DFT-HSE06 predicts that Ba1 Ca2 Zn1 (space group P4/mmm, #123) has an elastic-constant Debye temperature T_D of 181.9 K.
DFT-PBEsol gives As1 Li6 P1 (space group P3̄m1, #164) (superlattice period 2 + 2) an elastic-constant Debye temperature T_D of 537.4 K.
DFT-PBEsol gives In4BAs5 (space group R3m) an elastic-constant Debye temperature T_D of 233.8 K.
vdW-DF2 predicts that K1 Sc1 Te2 (space group P3̄m1, #164) has an elastic-constant Debye temperature T_D of 211.1 K.
DFT-PBEsol gives As5 Ga3 In2 (space group Imm2, #44) an elastic-constant Debye temperature T_D of 287.0 K.
HISS gives Ga1 Li1 Se2 (space group I4̄2d, #122) an elastic-constant Debye temperature T_D of 260.3 K.
CAM-B3LYP gives As7 P5 Ru3 (space group P1, #1) an elastic-constant Debye temperature T_D of 512.7 K.
DFT-PBEsol gives Bi2 S5 Sn2 (space group Cm, #8) an elastic-constant Debye temperature T_D of 215.2 K.
DFT-PBEsol gives Ba2 Na1 O3 (space group Immm, #71) an elastic-constant Debye temperature T_D of 249.1 K.
DFT-PBEsol predicts that Ga1 In3 O12 Sc4 (space group P1̄, #2) has an elastic-constant Debye temperature T_D of 483.0 K.
PBE0+SOC predicts that O3 Sn1 Zn1 (space group Amm2, #38) has an elastic-constant Debye temperature T_D of 315.1 K.
LC-ωPBE gives Cs3RbAg2Bi2 (space group Pm) an elastic-constant Debye temperature T_D of 102.8 K.